| Compound | System | Method | Remark | Result |
|---|---|---|---|---|
| SiOCH model surface of methylated a-SiO2 (2.8 Si-CH3/nm², 1.4 OH/nm²) | dichlorodimethylsilane adsorbed, 1.45 nm² supercell, gas pressure 10 Pa | transition-state theory on ωB97M-V//r2SCAN+rVV10 | not checked against measurements; one patch of a glass that a learned potential made; the slab may have a lower form | log10 of the fractional coverage of physisorbed or chemisorbed intact molecules in equilibrium with the gas at 250 °C, not counting reactions -7.0 |
| amorphous Si3N4 film surface with NH2 and NH site densities of 4.3 and 4.3 nm⁻², respectively | bis(ethylcyclopentadienyl)ruthenium adsorbed on a full inhibitor layer of benzotriazole (bound by benzotriazole + NH2* → C6H4N3* + NH3; 3.4 per nm²), less one molecule per cell,, 1.16 nm² supercell, gas pressure 10 Pa | transition-state theory on r2SCAN+rVV10 | not checked against measurements; one patch of a glass that a learned potential made; the slab has a lower form; with estimated vibrations | log10 of the fractional coverage of physisorbed or chemisorbed intact molecules in equilibrium with the gas at 250 °C, not counting reactions -4.6 |
| Ru (0001), bare | MoCl5 adsorbed on a full inhibitor layer of butanethiol (bound by BuSH → C4H9S* + ½ H2; 5.7 per nm²), less one molecule per cell,, 1.57 nm² supercell, gas pressure 10 Pa | transition-state theory on rev-vdW-DF2//r2SCAN+rVV10 | not checked against measurements; it binds more strongly between the inhibitors; the adsorbed precursor is ionized, so this holds only at about one per cell; with estimated vibrations | log10 of the fractional coverage of physisorbed or chemisorbed intact molecules in equilibrium with the gas at 400 °C, not counting reactions -1.4 |
| amorphous Al2O3 with 7.2 OH per nm² | Mo(CO)6 adsorbed on a full inhibitor layer of HCOOH (bound by HCOOH + OH* → CHO2* + H2O; 4.5 per nm²), less one molecule per cell,, 1.11 nm² cell, gas at 10 Pa | transition-state theory on HSE06-D3(BJ)//r2SCAN+rVV10 | not checked against measurements; one patch of a glass that a learned potential made; the slab has a lower form; with estimated vibrations | log10 of the fractional coverage of physisorbed or chemisorbed intact molecules in equilibrium with the gas at 250 °C, not counting reactions -6.2 |
| TiN(111) with F adsorbed at full coverage in the would-be N positions of the next layer | (dimethylamino)trimethylsilane adsorbed, 0.93 nm² supercell, gas pressure 10 Pa | transition-state theory on r2SCAN+rVV10 | not checked against measurements | log10 of the fractional coverage of physisorbed or chemisorbed intact molecules in equilibrium with the gas at 250 °C, not counting reactions -8.5 |
| W (110), bare | Mo(CO)6 adsorbed on a full inhibitor layer of benzenethiol (bound by PhSH → C6H5* + S* + ½ H2; 2.0 per nm²), 1.48 nm² supercell, gas pressure 10 Pa | transition-state theory on r2SCAN+rVV10 | not checked against measurements; with estimated vibrations | log10 of the fractional coverage of physisorbed or chemisorbed intact molecules in equilibrium with the gas at 250 °C, not counting reactions -9.3 |